Simulation summary

formula  space group  system  theory  result
SrAg2SiTe4  I222, no. 23  Sb-on-Si substitution (SbSi), 1 in 4  DFT (r2SCAN)  lattice constant a 7.523 Å; lattice constant b 7.900 Å; lattice constant c 8.536 Å; mean distance from the doped site to its 4 nearest neighbours 2.838 Å; change in volume per atom 2.252 %
Sc2VC2(110) slab  C2/c, no. 15  9.1 Å film  DFT (r2SCAN)  work function 2.60 eV
InCu3O2  Cmce, no. 64  -  DFT (PBEsol)  formation energy -0.42 eV per atom
Ti12AgIn3  P4/mmm, no. 123  Si-on-In substitution (SiIn) (site 2 of 2), 1 in 6  DFT (PBEsol)  substitution energy -1.33 eV